According to r2SCAN, Au2PdSr5 in I4/mcm has a Pd-site Vzz of -4.26 ×10²¹ V/m², a ηQ(Pd) of 0.00, an abs(CQ) for Pd of 67.9 MHz and a frequency of the uppermost Pd NQR line of 20.4 MHz.

At the r2SCAN+U level, MnCdLiCl6 in P42nm shows a Li-site Vzz of 0.112 ×10²¹ V/m², a ηQ(Li) of 0.39, an abs(CQ) for Li of 0.109 MHz, a frequency of the uppermost Li NQR line of 0.056 MHz, a Cd-site Vzz of 11.1 ×10²¹ V/m² and a ηQ(Cd) of 0.11.

At the r2SCAN level, Ga2Ca3P4 in Pnnm shows a Ga-site Vzz of -2.28 ×10²¹ V/m², a ηQ(Ga) of 0.58, an abs(CQ) for Ga of 9.43 MHz and a frequency of the uppermost Ga NQR line of 4.97 MHz.

According to r2SCAN, ZrRbFr2OF5 in I4mm has a Zr-site Vzz of -10.7 ×10²¹ V/m², a ηQ(Zr) of 0.00, an abs(CQ) for Zr of 45.4 MHz, a frequency of the uppermost Zr NQR line of 13.6 MHz, an O-site Vzz of -4.79 ×10²¹ V/m² and a ηQ(O) of 0.00.

At the r2SCAN+rVV10 level, chromium antimony triselenide in P21/m shows a Cr-site Vzz of 0.74 ×10²¹ V/m², a ηQ(Cr) of 0.74, an abs(CQ) for Cr of 2.68 MHz, a frequency of the uppermost Cr NQR line of 1.46 MHz, a Sb-site Vzz of -12.1 ×10²¹ V/m² and a ηQ(Sb) of 0.27.

According to r2SCAN, Bi2MnTi6 in P-62m has a Mn-site Vzz of 3.22 ×10²¹ V/m², a ηQ(Mn) of 0.06, an abs(CQ) for Mn of 25.7 MHz, a frequency of the uppermost Mn NQR line of 7.69 MHz, a Bi-site Vzz of 15.0 ×10²¹ V/m² and a ηQ(Bi) of 0.06.

According to r2SCAN, YBaKSi2O7 in P21/c has a K-site Vzz of -1.97 ×10²¹ V/m², a ηQ(K) of 0.78, an abs(CQ) for K of 2.87 MHz, a frequency of the uppermost K NQR line of 1.57 MHz, a Ba-site Vzz of -7.34 ×10²¹ V/m² and a ηQ(Ba) of 0.35.

At the r2SCAN+rVV10 level, KScSnBr6 in P-31c shows a K-site Vzz of 0.009 ×10²¹ V/m², a ηQ(K) of 0.00, an abs(CQ) for K of 0.013 MHz, a frequency of the uppermost K NQR line of 0.007 MHz, a Sc-site Vzz of -0.159 ×10²¹ V/m² and a ηQ(Sc) of 0.00.